Sn₂Ru₂LaCa (P4mm)
functional: mBEEF
density of states within about 0.2 eV of the Fermi energy: 0.559 states/eV per atom

Ga₂Cu₂Ir₂TiHf (P-4m2)
functional: DFT-LDA
density of states within about 0.2 eV of the Fermi energy: 0.695 states/eV per atom

Mg6AlIn (P4/mmm)
functional: OFR2
density of states within about 0.2 eV of the Fermi energy: 0.419 states/eV per atom

Zn₂NbZr₃ (P4/mmm)
functional: DFT-LDA
density of states within about 0.2 eV of the Fermi energy: 0.880 states/eV per atom

YScCuAg (F-43m), on the lattice of YScAuAg
functional: r2SCAN meta-GGA
density of states within about 0.2 eV of the Fermi energy: 0.644 states/eV per atom
average band velocity magnitude at EF: 4.957 10⁵ m/s
polarization-averaged intraband plasma energy: 4.747 eV
directionally averaged resistivity–mean free path product: 12.07 10⁻¹⁶ Ω m²

AgAuScY (F-43m)
functional: HSE06 hybrid DFT
density of states within about 0.2 eV of the Fermi energy: 0.518 states/eV per atom
average band velocity magnitude at EF: 5.796 10⁵ m/s

CaZn4 (I4/mmm)
functional: HSE06 hybrid DFT
density of states within about 0.2 eV of the Fermi energy: 0.416 states/eV per atom

Ta₂WS₅Te (P3m1)
functional: rVV10+SOC
density of states within about 0.2 eV of the Fermi energy: 0.702 states/eV per atom